Computed values

| compound | symmetry | case | method | remark | highest-frequency Γ mode without LO–TO splitting [cm-1] |
|---|---|---|---|---|---|
| Cr1 Ru1 Ta2 | P4/mmm | - | PET-OMat-S (machine-learned potential) | without LO-TO splitting | 281 |
| Ce1 Cs2 I6 | Fm-3m | - | r2SCAN | without LO-TO splitting | 164 |
| Cd3 Mg1 Se1 Te3 | P3m1 | - | PBEsol | without LO-TO splitting | 263 |
| S2 V1 | - | free-standing 2D crystal | PBEsol | without LO-TO splitting | 454 |
| Al4 Cu3 Pt9 | Amm2 | - | EAM (force field) | doubtful: it relaxed to a cell whose proportions differ from the given one's by over 8%; without LO-TO splitting | 303 |
| H6 Na1 O6 P1 | P2_12_12_1 | P = 2.5 GPa | r2SCAN | without LO-TO splitting | 3714 |
| Co1 Ni3 Pt4 | C2/m | - | PET-OMat-S (machine-learned potential) | without LO-TO splitting | 234 |
| Ag1 Al4 Co3 | Im-3m | - | EAM (force field) | without LO-TO splitting | 326 |
| Mg1 Ni1 Zr1 | P-62m | - | PBEsol | without LO-TO splitting | 339 |
| Hf1 Sc3 Zn8 | P3m1 | - | MACE-MPA-0 (machine-learned potential) | without LO-TO splitting | 216 |
| BaCdSn2O6 | R32 | - | PBEsol | without LO-TO splitting | 727 |
| Ba2RuCdN | P4/mmm | - | HSE06 | without LO-TO splitting | 613 |
| Re7 V1 | P4/mmm | - | HSE12 | without LO-TO splitting | 270 |
| Co1 Pd5 | C2/m | - | EAM (force field) | without LO-TO splitting | 228 |
| Ni1 Pt2 Zr1 | I4/mmm | - | HSE06 | without LO-TO splitting | 197 |
| perovskite-type Mn4C | - | - | PBEsol | doubtful; without LO-TO splitting | 795 |
| Cl1 I1 P2 Sr4 | R-3m | - | PET-MAD-S 1.6 (machine-learned potential) | without LO-TO splitting | 267 |
| In2 O4 Pb1 | Fd-3m | - | BEEF-vdW | without LO-TO splitting | 533 |
| Ti1 W8 | I4/mmm | - | MACE-MPA-0 (machine-learned potential) | without LO-TO splitting | 285 |
| Ge2 Ni1 Pd2 Ti1 | P-4m2 | - | SevenNet-l3i5 (machine-learned potential) | without LO-TO splitting | 272 |
| Ir2 O8 Ti1 W1 | Cmm2 | - | PET-OMat-S (machine-learned potential) | without LO-TO splitting | 785 |
| C14H16Cu2N8S4 | P-1 | - | CHGNet 0.3.0+D3(BJ) (machine-learned potential) | without LO-TO splitting | 3473 |
| Dy1 H1 S1 | P-6m2 | - | MACE-MPA-0 (machine-learned potential) | without LO-TO splitting | 1200 |
| LiInC | P63/mmc | - | PBEsol | without LO-TO splitting | 541 |
| LiBiO3 | R3c | on the lattice of LiNbO3 | PBEsol | without LO-TO splitting | 668 |
| Al1 Ni2 V1 | P4/mmm | (001) biaxial strain, ε = -1% | r2SCAN | without LO-TO splitting | 342 |
| Ag1 In5 | Cmmm | - | PBEsol | without LO-TO splitting | 123 |
| La1 Pd2 Sb1 | Fm-3m | - | PBEsol | without LO-TO splitting | 139 |
| Ag1 Ba1 Ga1 Pd1 | R3m | - | PBEsol | without LO-TO splitting | 184 |
| Al4 As4 B3 N3 | R3m | - | PET-MAD-S 1.6 (machine-learned potential) | without LO-TO splitting | 919 |
| Ni8 Ti1 V1 | Pmmm | - | SevenNet-l3i5 (machine-learned potential) | without LO-TO splitting | 284 |
| Ge1 S1 Se1 Sn1 | Pmmn | - | PET-OMat-S (machine-learned potential) | without LO-TO splitting | 223 |